[r²SCAN+rVV10] HfSiO4 in the amorphous state, reaction Hf-O + H2O → Hf-OH + H-O of one molecule with one Hf-O bond, at one 2.24 Å bond picked as typical, with the attacked Hf bonded to 6 O, and the leaving O to 1 Si and 2 Hf at angles of 104° and 127° to the bond, at the transition state (remark: a learned potential made the glass; other bonds change too; the attacked bond doesn't fully break): imaginary-mode wavenumber with the rest of the host held rigid = 686 cm^-1, Hf–O distance (attacked atom to leaving atom) = 2.49 Å, r(Hf_attacked–O_molecule) = 2.28 Å, O–H distance (O from the molecule, H the transferred atom) = 1.34 Å, distance of the transferred hydrogen atom from the leaving oxygen atom = 1.10 Å
[r²SCAN (VASP)] Si (space group Fd-3m), O on Si's site at the intrinsic stacking fault on (111), charge 0 (remark: not checked against measurements): E_seg at the site nearest the fault plane, negative for binding = -0.047 eV, Δγ per 1% of sites (dilute random solution estimate) = -2.5 mJ/m²
[transition-state theory on HSE06-D3(BJ)//r²SCAN+rVV10] a-Si3N4 surface bearing 4.3 NH2 groups and 4.3 NH groups per nm², reaction N-H* + Ru(EtCp)(dmpd) → N-Ru(EtCp)* + Hdmpd (Ru(EtCp)(dmpd) = (2,4-dimethylpentadienyl)(ethylcyclopentadienyl)ruthenium) at a full inhibitor layer of acetic acid (bound by AcOH + NH2* → C2H3O2* + NH3; 4.3 per nm²), cell footprint 1.16 nm², gas pressure set to 10 Pa (remark: not checked against measurements; its edge-sharing tetrahedra may be unusually reactive; one patch of a glass that a learned potential made; the slab has a lower form; with estimated vibrations): activation energy from the local Arrhenius slope for gaseous product desorption at 250 °C = 0.75 eV, log10 k_des (k_des in s⁻¹) for the gaseous product at 250 °C = 12.8
[PBEsol] Ru (space group P63/mmc), adsorbed atomic H on the (0001) surface, unreconstructed, with the A step (close-packed, with a square microfacet), on the vicinal (01-19) surface with terraces 10.5 Å wide on average, between A and B steps in turn, one H per 8.1 Å of step, with H at the step, bonded to 2 Ru of the step's edge (remark: not checked against measurements): E − E(most stable terrace site) = 0.04 eV
[RPBE-D3//r²SCAN+rVV10] H2O on unterminated 4H-SiC(11-20), coverage 0.93 per nm², reacted: split into OH (on Si) and H (on C), 1 O-H bond opened (remark: the same calculation in r2SCAN+rVV10 missed its lab check; other products may be lower): energy change on reactive adsorption of the gas-phase molecule (negative if exothermic) = -3.13 eV
[LAK on r²SCAN geometries] InGaZnO4 quenched into the amorphous state at 3 K ps⁻¹, O atom (bonded to 2 In and 1 Zn; to 2 In, 1 Ga and 1 Zn without the defect; 2.65 Å from the defect) at an O vacancy (charge 0; the missing O was bonded to 2 In, 1 Ga and 1 Zn; nearest metals Zn at 1.5 Å, In at 1.9 Å, Ga at 2.1 Å, In at 3.0 Å and Ga at 3.6 Å) (remark: such values missed their lab check; a learned potential made the glass; includes a lasting rearrangement of the glass; the sign means little, as η is near 1): ¹⁷O quadrupole coupling C_Q (eQV_zz/h) = 2.74 MHz
[rev-vdW-DF2] SiF3CH3 adsorbed on Si-terminated TaSi2(10-12) (remark: this method missed its lab check): energy of adsorption (negative = exothermic) = -0.31 eV, energy of formation from CH4(g), SiH4(g), HF(g) and H2(g) = -4.18 eV
[r²SCAN+rVV10//rev-vdW-DF2] dissociation step *CH2NC → *CH2 + *CN on the (111) facet of Cu (remark: the same calculation in rev-vdW-DF2 missed its lab check): activation energy from the adsorbed reactant = 0.95 eV
[scalar-relativistic r²SCAN] single gas-phase pair of neutral P and Tl atoms, lowest electronic state found, interaction energy divided by the bare nuclear Coulomb repulsion (remark: not checked against measurements; lacks spin-orbit coupling, which matters here): screening function at an interatomic distance of 1 Å = 0.00800, screening function at an interatomic distance of 1.1 Å = 0.00561, screening function at an interatomic distance of 1.2 Å = 0.00396, screening function at an interatomic distance of 1.3 Å = 0.00279, screening function at an interatomic distance of 1.4 Å = 0.00194, screening function at an interatomic distance of 1.5 Å = 0.00132
[PBEsol ΔSCF on r²SCAN+rVV10 geometries] a-SiO2 with CH3 bonded to surface Si at 4.1 groups/nm², surface O atom (bonded to 2 Si, and to Al of the adsorbate; 1.5 Å below the adsorbate-free surface's top heavy atom) beside intact adsorbed AlMe3, surface concentration Γ = 0.69 nm⁻² (remark: its lab check passed, but had no case like this; one small patch, and a learned potential made the glass; at best metastable, as a reacted form is lower): O 1s core-level binding energy (CLBE, from the surface's pre-adsorption vacuum level, aligned to one measured peak) = 537.80 eV, O 1s core-level shift with respect to the substrate line = 0.49 eV
[PBEsol] nonpolar orthorhombic Pbcn polymorph of ZrO2 at cation fractions of 12.5% In and 12.5% Ta, relaxed lattice parameters and positions (zero stress), one Zr24In4Ta4O64 SQS, no configurational averaging (remark: not checked against measurements): energy above the polar orthorhombic phase (Pca2_1) = 53.5 meV per formula unit
[transition-state theory on rev-vdW-DF2//r²SCAN+rVV10] amorphous TiO2 surface with an OH density of 4.1 nm⁻², reaction O-H* + Hf(NMe2)4 → O-Hf(NMe2)3* + HNMe2 (Hf(NMe2)4 = tetrakis(dimethylamido)hafnium) at a full inhibitor layer of acetylacetone (enol) (bound by Hacac + OH* → C5H7O2* + H2O; 2.0 per nm²), less one molecule per cell,, cell footprint 1.46 nm², gas pressure set to 10 Pa (remark: not checked against measurements; one patch of a glass that a learned potential made; with estimated vibrations): log10 of the site-normalised net rate (s⁻¹) at 150 °C, parallel reactions not considered = 2.8, log10 of the site-normalised net rate (s⁻¹) at 250 °C, parallel reactions not considered = 0.9, log10 of the site-normalised net rate (s⁻¹) at 350 °C, parallel reactions not considered = -0.3